Bi2 Fe1 (I4/mcm) / DFT-r2SCAN / largest atom-resolved magnetic moment: 2.98 μB / saturation magnetisation μ_0M_s: 0.00 T / magnitude of the spin polarization at the Fermi level: 0.00 % / energetic preference for ferromagnetism over the lowest-lying alternative ordering: -16 meV per magnetic atom
GaAl2N3 (Cm) / AMSET without the carriers' screening of phonons (r2SCAN's bands fitted to HSE06's, with spin-orbit coupling) / POP share of the total hole scattering rate at 600 K (pure crystal): 83 % / best-to-worst-axis S²σ ratio at 600 K from AMSET, at the hole concentration that maximises the best-axis S²σ: 1.8 / maximum p-type power factor along the best axis at 600 K from AMSET: 12.9 μW/(cm K²) / AMSET-predicted p-type electrical conductivity at a carrier density of 10¹⁹ cm⁻³ and T = 600 K: 8 S/cm / μh (p = 10¹⁹ cm⁻³, 600 K, AMSET): 5 cm² V⁻¹ s⁻¹
La2 Pt4 Si3 Zn1 (P-4m2) / DFT-r2SCAN / D_calc: 10.84 g/cm³ / energy relative to the most stable decomposition products: -10 meV per atom / cohesive energy: 5.73 eV/atom / density of states at the Fermi energy: 0.49 per eV per atom
Au3 Rb3 Sb2 (R-3m) / DFT-HSE06 / computed VBM–CBM gap: 1.63 eV
Mg1 O5 V2 (Cmcm) / DFT-r2SCAN / ΔEf: -2.73 eV/atom
Al1 B2 Bi1 O6 (R-3) / DFT-r2SCAN / D_calc: 5.76 g/cm³ / energy relative to the most stable decomposition products: 3 meV per atom / cohesive energy: 6.01 eV/atom
spinel ZnSc2S4 / TASK / TASK-calculated energy separation between the lowest direct gap and the fundamental gap: 0.00 eV
Ca3Sn2O7 (Cmc21) / r2SCANh / ion-clamped dielectric constant: 3.57 / lowest optical phonon frequency ω_opt(Γ): 98 cm^-1 / highest zone-centre vibrational frequency including the LO shift: 732 cm^-1
MnAl2O4 spinel (Fd-3m) / r2SCAN+rVV10 / mean atomic volume: 9.8 Å3/atom
ScAlCO (P63mc) / a thermal average over PBEsol's bands (fitted to HSE06's) / hole transport effective mass m*σ from HSE06 bands: 0.861 m_0
(012) B1 Ni1 Rh1 surface (Pnma), treated as non-magnetic / DFT-r2SCAN / E_surf: 2.35 J m⁻²
Cl6 Nb1 Rb1 (C2/c) / r2SCAN+rVV10 / D_calc: 3.05 g/cm³ / energy relative to the most stable decomposition products: -42 meV per atom / cohesive energy: 3.76 eV/atom